Calculated properties

| formula | symmetry | case | functional | remark | result |
|---|---|---|---|---|---|
| germanium(IV) nitride (Ge3N4) | I-43d, cubic | C(N) center, 1-in-16 replacement | r2SCAN+rVV10 | - | net spin magnetization integrated over the cell 1 μB; largest atomic spin magnetic moment 0.412 μB |
| Ga2BP3 | Cc, monoclinic | neutral B(i) center, vs. pure elements, 36 atoms/cell | PET-OMat-S (machine-learned potential) | - | E_form 2.77 eV |
| ReNbSi4 | C2/m, monoclinic | - | GGA-PBE | - | heat of formation -0.43 eV per atom |
| ordered Cd0.5Zn0.5O(010) surface | Cm, monoclinic | film thickness 3.4 Å | GGA-PBE | - | valence band maximum below the vacuum level 5.65 eV |
| InMgBa2Ge2 | Pmm2, orthorhombic | Cd(Mg) center, 1-in-4 replacement | GGA-PBE | - | average DOS within approximately ±0.4 eV of the Fermi level 0.448 states/eV per atom |
| Al3As2Sb | P3m1, trigonal | neutral As(Sb) center (site 2 of 2), supercell of 36 atoms | GGA-PBE | - | calculated max. energy gap near EF 0.451 eV; calculated energy gap between occupied and unoccupied states 0.451 eV |
| SnMg4GeSi2N8 | P1, triclinic | Sb(Si) center (site 1 of 2), 1-in-4 replacement | r²SCAN | - | calculated max. energy gap near EF 2.047 eV; calculated energy gap between occupied and unoccupied states 0.068 eV |
| Ni2Co2Fe | I4/mmm, tetragonal | - | MEAM (force field) | without LO-TO splitting | top zone-centre optical mode 418 cm^-1 |